Calculated properties

compound, theory, remark, activation barrier from the adsorbed reactant [eV]
dissociation of Ti(CH3CH(CH2)CH3)Br3* into Ti(CH3C(CH2)CH3)Br3* and H* on Al-terminated Al3Ti(110), rev-vdW-DF2, this method missed its lab check; further bonds break past the saddle, 0.78